{"formula": "Ba2Ru3O8", "sg": "No. 12", "case": "-3.6% equibiaxial strain in (001)", "xc": "MGGAC", "calculated band gap [eV]": 0.00}
{"formula": "YFeCo", "sg": "Imma", "xc": "PBEsol", "calculated band gap [eV]": 0.00}
{"formula": "Ag3Cu3Ga2", "sg": "No. 47", "xc": "BEEF-vdW", "calculated band gap [eV]": 0.00}
{"formula": "Ti2Al3Pt3", "sg": "No. 166", "xc": "HSE06", "calculated band gap [eV]": 0.00}
{"formula": "CuOCl", "sg": "No. 33", "xc": "r2SCAN+D3(BJ)", "remark": "doubtful: the gap is so narrow that the bands may be crossed or inverted", "calculated band gap [eV]": 0.08}
{"formula": "germanium disulfide", "sg": "No. 122", "xc": "LDA+SOC", "calculated band gap [eV]": 2.51, "lab value": "GeS2 (phase not stated): band gap 3.4 eV"}
{"formula": "C4H12F4O2S2Pb2", "sg": "P-1", "case": "at 4.5 GPa", "xc": "PBEsol0", "calculated band gap [eV]": 5.74}
{"formula": "NaTiSe4", "sg": "No. 14", "case": "+3% equibiaxial strain in (010)", "xc": "DSH", "calculated band gap [eV]": 2.12}
{"formula": "V2NiRh", "sg": "No. 63", "xc": "SCAN+rVV10", "calculated band gap [eV]": 0.00}
{"formula": "t-zirconia", "case": "sheared by +2.25% between the [001] and [110] axes", "xc": "HSE06", "calculated band gap [eV]": 5.74, "lab value": "unstrained ZrO2 (tetragonal, P42/nmc): band gap 5.8 eV"}
{"formula": "Zr5Se6Te4", "sg": "No. 164", "xc": "rVV10", "calculated band gap [eV]": 0.00}
{"formula": "Cd2BiPO6", "sg": "No. 36", "xc": "HSE06", "calculated band gap [eV]": 3.92}